First-principles data

[GGA-PBEsol] ordered Sn0.25Si0.75O2 (P1, #1) (remark: doubtful: the cell and its end members may not have kept one structure): SnO2–SiO2 mixing energy (I-4 endmembers as reference) = 13.49 meV per atom